DFT results

Al2LaSi2 (#164) by DFT-PBEsol → N(E) within ~0.2 eV of EF 0.393 states/eV per atom, VRH shear modulus G 40.20 GPa, modulus of elasticity (Hill average) 103.0 GPa, elastic modulus C11 126.6 GPa, elastic modulus C12 43.79 GPa, elastic modulus C13 58.28 GPa
Mg6CuGa (Amm2) by DFT (LDA) (remark: doubtful: the k-mesh, or the interpolation on it, may be too coarse) → N(E) within ~0.2 eV of EF 0.285 states/eV per atom